RhPd₈ (space group I4/mmm) by PET-OMAD-S (machine-learned potential) (remark: without LO-TO splitting) => highest phonon wavenumber at q = 0 (without LO–TO splitting) 203 cm⁻¹
MoGe₂ (space group P6₂22) by PBEsol+DMFT => maximum long-time d-shell magnetic moment in the paramagnetic phase 0.086 Bohr magnetons, instantaneous d-shell moment (maximum over sites) 1.727 Bohr magnetons, quasiparticle mass enhancement 1.071
AlIn₃Ga₄As₆Sb₂ (space group Pm) by PET-OMAD-S (machine-learned potential) => cell volume per atom 26.2 Å3/atom
ordered Cd₀.₅Zn₀.₅O (space group I-42d) by DFT-PBEsol => cell volume per atom 13.9 Å3/atom
Sc₅PdZn₄ (space group P4/mmm) by r2SCAN+SOC => mean density of states in a window of roughly ±0.2 eV centred on E_F 0.740 states/eV per atom
CrMn₃ (space group Pm-3m) by DFT-PBEsol => elastic constant C44 164.6 GPa, Poisson's ratio (Voigt–Reuss–Hill average) 0.334, longitudinal wave speed c_L in a polycrystal 7.259 km s⁻¹, shear sound speed (polycrystalline) 3.628 km s⁻¹, θ_D^el 551.7 K
ordered PbS₀.₆₂₅Se₀.₃₇₅ (space group Cm), Cm atomic arrangement with 42% mixed pairs by DFT (r2SCAN) => formation energy per atom -0.67 eV atom⁻¹
C₄H₄Cl₂HgN₂O (space group P2₁/c), pressure: 4.5 GPa by rVV10 => calculated minimum direct band gap 2.749 eV
SrNiSb₂O₆ (space group R3) by DFT-PBEsol => highest spin moment of any atom 1.524 Bohr magnetons
SrS₃ (space group P-42₁m) by DFT-PBEsol => B_0 46 GPa
Sn₃Pb₃S₂Te₄ (space group Pm), uniaxial [100] strain of -1% by hybrid DFT (HSE06) => calculated minimum direct band gap 0.331 eV
PbSiGe₂ (space group Amm2), uniaxial [100] strain of -1.6% by PET-OMat-S (machine-learned potential) => cell volume per atom 27.1 Å3/atom